gaseous SiMe(NH2)3 by PBE0-D3(BJ) => electric dipole moment 0.75 D, energy of the highest occupied molecular orbital -6.76 eV, calculated HOMO–LUMO gap 6.43 eV, zero-point energy (ZPE) 305.5 kJ mol⁻¹, standard absolute molar entropy, 298 K 362 J/(mol K), harmonic wavenumber of the strongest infrared band 928 cm^-1